{"formula": "Ga3AlP4", "sg": "R3m, #160", "case": "+2.25% [1-100]/[11-20] shear strain", "xc": "DFT (PBEsol)", "avg. NN distance rNN [angstrom]": 2.349, "minimum distance from P to its nearest neighbors [angstrom]": 2.347, "first-shell P bond distance (max.) [angstrom]": 2.368}
{"formula": "ZrMoCoSi2", "sg": "I-4m2, #119", "case": "ε_biax = +1% in the (001) plane, all other strains zero", "xc": "DFT (PBEsol)", "avg. NN distance rNN [angstrom]": 2.475, "minimum distance from Zr to its nearest neighbors [angstrom]": 2.915, "first-shell Zr bond distance (max.) [angstrom]": 3.257}
{"formula": "In5GaSe6", "case": "two-dimensional crystal, -1.5% equibiaxial in-plane strain", "xc": "r2SCAN meta-GGA", "avg. NN distance rNN [angstrom]": 2.586, "height difference Δz between the highest and lowest atoms [angstrom]": 5.481, "minimum distance from Se to its nearest neighbors [angstrom]": 2.451, "first-shell Se bond distance (max.) [angstrom]": 2.653}
{"formula": "Ag6BiSbSe6", "sg": "R3, #146", "case": "+1.5% [11-20]/[1-100] shear strain", "xc": "DFT (PBE)", "avg. NN distance rNN [angstrom]": 2.618, "minimum distance from Ag to its nearest neighbors [angstrom]": 2.600, "first-shell Ag bond distance (max.) [angstrom]": 3.301}
{"formula": "BiIn3O6", "sg": "R3", "case": "+2.4% biaxial strain in the (11-20) plane, other dimensions held", "xc": "DFT (PBE)", "avg. NN distance rNN [angstrom]": 2.216, "minimum distance from Bi to its nearest neighbors [angstrom]": 2.355, "first-shell Bi bond distance (max.) [angstrom]": 2.489}
{"formula": "wurtzite AlAs", "case": "same cell size and shape as GaAs", "xc": "DFT (PBEsol)", "avg. NN distance rNN [angstrom]": 2.460, "average distance from the Al site to its 4 nearest neighbors [angstrom]": 2.464}
{"formula": "TaNbO4", "sg": "P21/c", "case": "+3.6% biaxial strain in the (100) plane, other dimensions held", "xc": "r2SCAN meta-GGA", "avg. NN distance rNN [angstrom]": 2.076, "minimum distance from Nb to its nearest neighbors [angstrom]": 2.081, "first-shell Nb bond distance (max.) [angstrom]": 2.141}
{"formula": "gahnite (ZnAl2O4)", "case": "ε_biax = -2.4% in the (001) plane, all other strains zero", "xc": "DFT (PBE)", "avg. NN distance rNN [angstrom]": 1.905, "minimum distance from Zn to its nearest neighbors [angstrom]": 1.938, "first-shell Zn bond distance (max.) [angstrom]": 1.938}